PW91 gives a free-standing 2D crystal of WTaSe4 (uniaxially strained in-plane by +2%, normal to a shortest lattice vector) a density of electronic states g(E) within roughly 0.2 eV on either side of the Fermi level of 0.510 states/eV per atom.
GFN1-xTB (tight binding) predicts that rhombohedral ordered Ge0.125Si0.875 (R3) (-1.5% (0001) biaxial strain) has a density of electronic states g(E) within roughly 0.2 eV on either side of the Fermi level of 0.141 states/eV per atom, an E_strained − E_unstrained of 4.154 meV/atom and a mean in-plane normal stress in the tension-positive convention of -2.138 GPa.
PBEsol predicts that Co2NiSi6 (I4/mmm) (-2% biaxial strain in the (001) plane) has a density of electronic states g(E) within roughly 0.2 eV on either side of the Fermi level of 0.232 states/eV per atom, an E_strained − E_unstrained of 7.436 meV/atom and a mean in-plane normal stress in the tension-positive convention of -4.636 GPa.
LDA (VWN) gives tetragonal NiPtCoFe3 (P4mm) a density of electronic states g(E) within roughly 0.2 eV on either side of the Fermi level of 1.036 states/eV per atom, a spin polarization near the Fermi level of -58.33 % and a highest spin magnetic moment among all atomic sites of 2.671 μ_B.
AM05 predicts that trigonal Al2Cr3TiC2 (P3m1) has a density of electronic states g(E) within roughly 0.2 eV on either side of the Fermi level of 0.586 states/eV per atom.
r2SCAN predicts that ZnSbBiO (P4/nmm) (at 3 GPa) has a density of electronic states g(E) within roughly 0.2 eV on either side of the Fermi level of 0.258 states/eV per atom.
PBE gives ZrCo3Si4 (Pmm2) (on the lattice of ZrTi3Si4) a density of electronic states g(E) within roughly 0.2 eV on either side of the Fermi level of 0.728 states/eV per atom, a spin polarization near the Fermi level of -30.73 % and a highest spin magnetic moment among all atomic sites of 1.083 μ_B.
LDA gives L12 NiAu3 (Pm-3m) (remark: doubtful) a density of electronic states g(E) within roughly 0.2 eV on either side of the Fermi level of 0.627 states/eV per atom and a mean magnitude of the group velocity on the Fermi surface of 5.093 10⁵ m/s.
PBEsol predicts that a free-standing 2D crystal of ReMoSe4 (constrained to the MoReS4 lattice) has a density of electronic states g(E) within roughly 0.2 eV on either side of the Fermi level of 0.391 states/eV per atom.
PBEsol predicts that orthorhombic RhRu7 (Amm2) ([001]–[100] shear strain: +1.2%) has a density of electronic states g(E) within roughly 0.2 eV on either side of the Fermi level of 0.829 states/eV per atom, an E_strained − E_unstrained of 1.165 meV/atom and a τ of 2.359 GPa.
PBE+D3(BJ) gives monoclinic PtHfSe4 (C2/m) (+3.6% (100) biaxial strain) a density of electronic states g(E) within roughly 0.2 eV on either side of the Fermi level of 0.155 states/eV per atom, an E_strained − E_unstrained of 18.28 meV/atom and a mean in-plane normal stress in the tension-positive convention of 3.553 GPa.
rev-vdW-DF2 gives hexagonal MoSbI (P-6m2) (under an applied pressure of 1.5 GPa) a density of electronic states g(E) within roughly 0.2 eV on either side of the Fermi level of 1.032 states/eV per atom.
PBEsol predicts that cubic Co4HfSc (F-43m) has a density of electronic states g(E) within roughly 0.2 eV on either side of the Fermi level of 1.086 states/eV per atom.
PW91 gives tetragonal NbZrPb2O6 (P4/mmm) (uniaxially strained by +3% along [001]) a density of electronic states g(E) within roughly 0.2 eV on either side of the Fermi level of 0.340 states/eV per atom.
r2SCAN gives cubic RuCaO3 (constrained to the SrRuO3 lattice) a density of electronic states g(E) within roughly 0.2 eV on either side of the Fermi level of 0.234 states/eV per atom, a spin polarization near the Fermi level of -66.83 % and a highest spin magnetic moment among all atomic sites of 1.186 μ_B.
PBE gives orthorhombic AlBiO3 (Pmm2) (under an applied pressure of 6 GPa) (remark: doubtful) a density of electronic states g(E) within roughly 0.2 eV on either side of the Fermi level of 0.175 states/eV per atom.
PBEsol predicts that a sheet of WTaTe4 has a density of electronic states g(E) within roughly 0.2 eV on either side of the Fermi level of 0.257 states/eV per atom.
PBEsol gives rhombohedral Pb5As (R32) a density of electronic states g(E) within roughly 0.2 eV on either side of the Fermi level of 0.522 states/eV per atom.
PBE predicts that In2Ga2NSb3 (R3m) has a density of electronic states g(E) within roughly 0.2 eV on either side of the Fermi level of 0.268 states/eV per atom.
PBE gives monoclinic PdPtTi2Si4 (Pm) (uniaxially strained by +2% along [010]) a density of electronic states g(E) within roughly 0.2 eV on either side of the Fermi level of 0.442 states/eV per atom, an E_strained − E_unstrained of 1.450 meV/atom and a uniaxial stress σ (positive in tension) of 1.657 GPa.
PBEsol predicts that trigonal SnHfBa2Te6 (P-3m1) (under an applied pressure of 3 GPa) has a density of electronic states g(E) within roughly 0.2 eV on either side of the Fermi level of 0.435 states/eV per atom.
revTPSS predicts that orthorhombic V2O5 (Cmmm) has a density of electronic states g(E) within roughly 0.2 eV on either side of the Fermi level of 0.165 states/eV per atom.
LDA predicts that 2H-Au (remark: doubtful) has a density of electronic states g(E) within roughly 0.2 eV on either side of the Fermi level of 0.299 states/eV per atom and an energy relative to the face-centred cubic (fcc) structure of 14.45 meV/atom.
AM05 gives Ag4CuAl5 (P-6m2) a density of electronic states g(E) within roughly 0.2 eV on either side of the Fermi level of 0.255 states/eV per atom.
PBEsol gives tetragonal WCsN2F (P4/mmm) a density of electronic states g(E) within roughly 0.2 eV on either side of the Fermi level of 0.366 states/eV per atom.
RPBE gives Ti (Im-3m) a density of electronic states g(E) within roughly 0.2 eV on either side of the Fermi level of 2.306 states/eV per atom and a mean magnitude of the group velocity on the Fermi surface of 2.953 10⁵ m/s.
PBE+rVV10L predicts that hexagonal ordered Ta0.5Nb0.5N (P-6m2) has a density of electronic states g(E) within roughly 0.2 eV on either side of the Fermi level of 0.192 states/eV per atom and a mean magnitude of the group velocity on the Fermi surface of 4.334 10⁵ m/s.
r2SCAN gives orthorhombic ordered Zr0.5Ti0.5H (Pmmm) (uniaxially strained by +3% along [010]) a density of electronic states g(E) within roughly 0.2 eV on either side of the Fermi level of 0.481 states/eV per atom and a mean magnitude of the group velocity on the Fermi surface of 3.236 10⁵ m/s.
LAK gives tetragonal TiMo2Ta2C5 (I4/mmm) a density of electronic states g(E) within roughly 0.2 eV on either side of the Fermi level of 0.398 states/eV per atom.
r2SCAN predicts that orthorhombic Ta2LiAgS6 (Cmmm) (under an applied pressure of 3 GPa) has a density of electronic states g(E) within roughly 0.2 eV on either side of the Fermi level of 0.155 states/eV per atom.
PBEsol gives orthorhombic NiCoFePt (Pmm2) a density of electronic states g(E) within roughly 0.2 eV on either side of the Fermi level of 1.024 states/eV per atom, a mean magnitude of the group velocity on the Fermi surface of 2.756 10⁵ m/s, a spin polarization near the Fermi level of -59.90 %, a highest spin magnetic moment among all atomic sites of 2.743 μ_B, an orientationally averaged unscreened plasma frequency of 5.617 eV and a (ρλ)_avg over directions of 7.208 10⁻¹⁶ Ω m².
PBEsol predicts that TiTaW2 (Cmm2) has a density of electronic states g(E) within roughly 0.2 eV on either side of the Fermi level of 1.123 states/eV per atom, a mean magnitude of the group velocity on the Fermi surface of 3.629 10⁵ m/s, an orientationally averaged unscreened plasma frequency of 5.973 eV and a (ρλ)_avg over directions of 6.710 10⁻¹⁶ Ω m².